Computed values

beta-Ga2O3 (space group C2/m), N on O's site, on the O site with 4 Ga neighbours at a mean 2.01 Å, net spin 1 μB at charge 0 and 0 μB at charge -1, in a metastable form at charge 0 by HISS (remark: this method missed its lab check) => (−/0) level relative to the valence band maximum 2.42 eV, (−/0) level's depth below the conduction band minimum 2.97 eV [experimental value: Ga2O3 (β, C2/m): defect level above the valence band 0.165 eV (film, for N, acceptor)]
low-density amorphous InGaZnO4 (5.24 g/cm³), O atom (bonded to 2 In and 2 Ga; 3.05 Å from the defect) at interstitial H (charge -1; as H on metal; nearest metals In at 1.7 Å, Ga at 3.1 Å, Ga at 3.5 Å, Zn at 3.7 Å and Ga at 3.7 Å) by r2SCAN meta-GGA (remark: such values missed their lab check; a learned potential made the glass; usually not the lowest form at this charge) => ¹⁷O C_Q -2.57 MHz, quadrupole asymmetry parameter η 0.33
wurtzite-structure GaN with 4.17% of its cation sites occupied by B, biaxially strained (+3%) (0001) film, single Ga46B2N48 SQS, coherent polarization reversal through the layered hexagonal phase by GGA-PBEsol => spontaneous polarization Ps (half the switched charge along c) 125.5 μC cm⁻²
V_O at the 180° (100) domain wall in orthorhombic Pca2_1 HfO2, with the tetragonal pattern reversed and the polar layers in register, charge 0, defect at (0.25, 0.75, 0.25) of the non-polar parent's cell, 3-fold O site, one defect per 51 Å² of wall, wall moving with oxygen crossing the cation plane by LDA on r2SCAN+rVV10 geometries (remark: not checked against measurements; the wall slides freely from some places) => highest overall energy barrier for domain-wall motion past the defect in the easier direction 0.454 eV, overall migration barrier of the domain wall past the defect in the harder direction 0.478 eV